Simulation summary

SnGeSi6O16 (space group C2/m); revPBE (remark: doubtful: it includes the strain energy of another functional's geometry); formation energy referenced to the C2/m phases of GeSi3O8 and SnSi3O8: 11.66 meV atom⁻¹